Computed values

Calculations on GaRuZrSc [P4mm, no. 99] with PET-OMAD-S (machine-learned potential) yield a bulk modulus B of 120 GPa.
Calculations on AlIn4N3P2 [R3m, no. 160] with PET-OMat-S (machine-learned potential) yield a bulk modulus B of 88 GPa.
Calculations on Ba4GeBr4 [C2/m] with PET-MAD-S 1.6 (machine-learned potential) yield a bulk modulus B of 16 GPa.
With GGA-PBEsol, we obtain for InLaCa2Se2S2 [P2/m, no. 10] a bulk modulus B of 49 GPa.
With MACE-MPA-0 (machine-learned potential), we obtain for Bi3TeSe3 [P21/m, no. 11] (remark: doubtful: it relaxed to a cell whose proportions differ from the given one's by over 8%) a bulk modulus B of 27 GPa.
With MACE-MPA-0 (machine-learned potential), we obtain for Al4AgCu3O8 [R-3m, no. 166] a bulk modulus B of 164 GPa.
With GGA-PBEsol, we obtain for Sc2Pt5Zn [Pbam] a bulk modulus B of 203 GPa.
With r2SCAN meta-GGA, we obtain for Ga2La [P6/mmm, no. 191] a bulk modulus B of 73 GPa.
With MACE-MPA-0 (machine-learned potential), we obtain for Rh5Fe4Mg [P4/mmm, no. 123] a bulk modulus B of 174 GPa.
With GGA-PBEsol, we obtain for SrLaPt2P2 [P-3m1] a bulk modulus B of 106 GPa.
Calculations on Sc2N [R-3m] with GGA-PBEsol yield a bulk modulus B of 103 GPa.
Calculations on Ca3SrGe2 [Pmc21, no. 26] with GGA-PBEsol yield a bulk modulus B of 36 GPa.
With GGA-PBEsol, we obtain for AlZn2Mg2 [P4/mbm, no. 127] a bulk modulus B of 61 GPa.
With GGA-PBEsol, we obtain for NiRu3 [P-6m2, no. 187] a bulk modulus B of 307 GPa.
With r2SCAN meta-GGA, we obtain for Zn2CoSc3 [P4/mmm, no. 123] a bulk modulus B of 87 GPa.
Calculations on FeHfGe [P4/nmm, no. 129] with GGA-PBEsol yield a bulk modulus B of 154 GPa.
With GGA-PBEsol, we obtain for Nb4W2Si3Ge [Amm2] a bulk modulus B of 222 GPa.
Calculations on K3InBr4 [I4/mmm] with GGA-PBEsol yield a bulk modulus B of 17 GPa.
With GGA-PBEsol, we obtain for IrZrAs [P-62m, no. 189] a bulk modulus B of 207 GPa.
With r2SCAN meta-GGA, we obtain for CdZnFr2SbAs [Cm, no. 8] a bulk modulus B of 26 GPa.
With GGA-PBEsol, we obtain for beta-cristobalite silicon(IV) oxide [I-42d, no. 122] a bulk modulus B of 22 GPa. As measured, SiO2 (amorphous, fused quartz) has a bulk modulus of 36.5 GPa (approximate).
Calculations on CoIr3Si2 [Pmc21, no. 26] with SevenNet-l3i5 (machine-learned potential) yield a bulk modulus B of 244 GPa.
Calculations on CuCdSr4P2As2 [Cm, no. 8] with SevenNet-0 (machine-learned potential) yield a bulk modulus B of 41 GPa.
With DFT-LDA, we obtain for cubic antiperovskite SnBa3O a bulk modulus B of 45 GPa.